First-principles data

Crystal; Space group; Theory; Energy of mixing from CsNa2Au3Bi2 and CsK2Au3Bi2 in the R-3m structure [meV/atom]
Bi2Au3NaKCs; #160; r2SCAN+SOC; 13.19